Simulation summary

PET-OMAD-S (machine-learned potential) gives Ir2Si in Fm-3m (remark: without LO-TO splitting) a top optical phonon of 383 cm-1.
PET-OMat-S (machine-learned potential) gives V4CuTe8 in F-43m (remark: without LO-TO splitting) a top optical phonon of 266 cm-1.
PET-OMAD-S (machine-learned potential) gives TiScP in P4/nmm (remark: without LO-TO splitting) a top optical phonon of 355 cm-1.
rVV10 gives HfSnS4 in Pmc21 (remark: without LO-TO splitting) a top optical phonon of 318 cm-1.
PET-MAD-S 1.6 (machine-learned potential) predicts that Sc2SbSe in Pmmn (remark: without LO-TO splitting) has a top optical phonon of 281 cm-1.
PBEsol predicts that Rh5Mg4Ge in P4/mmm (remark: without LO-TO splitting) has a top optical phonon of 332 cm-1.
PBEsol predicts that Ni8Cu3 in C2/m (remark: without LO-TO splitting) has a top optical phonon of 291 cm-1.
SevenNet-l3i5 (machine-learned potential) gives ordered Hg0.5Zn0.5S in Pmc2_1 (remark: without LO-TO splitting) a top optical phonon of 291 cm-1.
PBEsol gives Tl5F3Br2 in C2/m (remark: without LO-TO splitting) a top optical phonon of 218 cm-1.
SevenNet-0 (machine-learned potential) gives Al2Ta4CN in P-3m1 (remark: without LO-TO splitting) a top optical phonon of 592 cm-1.
SevenNet-l3i5 (machine-learned potential) gives GaSc3O in Cmcm (remark: without LO-TO splitting) a top optical phonon of 323 cm-1.
PBEsol predicts that Au5ScY4 in P4/mmm (remark: without LO-TO splitting) has a top optical phonon of 219 cm-1.
PBEsol gives NiIr4 in R-3m (remark: without LO-TO splitting) a top optical phonon of 264 cm-1.
EAM (force field) predicts that Ni8Co3 in C2/m (remark: without LO-TO splitting) has a top optical phonon of 323 cm-1.
MACE-MPA-0 (machine-learned potential) predicts that Ni2MgP2 in I4/mmm (remark: without LO-TO splitting) has a top optical phonon of 491 cm-1.
rVV10 predicts that Bi2PoSe2 in R3m (remark: without LO-TO splitting) has a top optical phonon of 147 cm-1.
EAM (force field) gives Co2PtNiCu4 in P3m1 (remark: without LO-TO splitting) a top optical phonon of 288 cm-1.
PBEsol predicts that AlGa3As3Sb in R3m (remark: without LO-TO splitting) has a top optical phonon of 337 cm-1.
PBEsol predicts that LaScPd2Ga2 in P-3m1 (remark: without LO-TO splitting) has a top optical phonon of 228 cm-1.
SevenNet-0 (machine-learned potential) gives AgAu2RhSc4 in R-3m (remark: without LO-TO splitting) a top optical phonon of 180 cm-1.
PBEsol gives Al4Nb2La in I4/mmm (remark: without LO-TO splitting) a top optical phonon of 336 cm-1.
PBEsol predicts that Ga5CrTi6 in Immm (remark: without LO-TO splitting) has a top optical phonon of 303 cm-1.
PBEsol predicts that ScSbTe3 in Pnma (remark: without LO-TO splitting) has a top optical phonon of 249 cm-1.
PBEsol gives CdMgSeTe in Cc (remark: without LO-TO splitting) a top optical phonon of 282 cm-1.
PBEsol predicts that CoPd2Ni5 in Immm (remark: without LO-TO splitting) has a top optical phonon of 294 cm-1.
PBEsol gives Al3BP3As in Pmm2 (remark: without LO-TO splitting) a top optical phonon of 621 cm-1.
SevenNet-l3i5 (machine-learned potential) predicts that CoRh4 in C2/m (remark: without LO-TO splitting) has a top optical phonon of 233 cm-1.
PET-OMat-S (machine-learned potential) gives Al5Ni4Co in C2/m (remark: without LO-TO splitting) a top optical phonon of 351 cm-1.
PBEsol predicts that AuNi2PtSc4 in R-3m (remark: without LO-TO splitting) has a top optical phonon of 257 cm-1.
SevenNet-l3i5 (machine-learned potential) gives Ni2Pt3Co in C2/m (remark: without LO-TO splitting) a top optical phonon of 246 cm-1.
PBEsol gives InPdBa in P2_13 (remark: without LO-TO splitting) a top optical phonon of 190 cm-1.
PET-MAD-S 1.6 (machine-learned potential) predicts that Zn2KCsAs2 in P-3m1 (remark: without LO-TO splitting) has a top optical phonon of 232 cm-1.